We ran r2SCAN+rVV10 on enol-form hfacH on a clean Ta(110) surface (coverage 0.81 per nm², intact) and found that its shortest bond from adsorbate O to surface Ta is 2.10 Å, its shortest bond from adsorbate C to surface Ta is 2.20 Å, its largest change in C-O bond length on adsorption is 0.188 Å, its largest change in C-C bond length on adsorption is 0.149 Å and its largest change in O-H bond length on adsorption is -0.035 Å.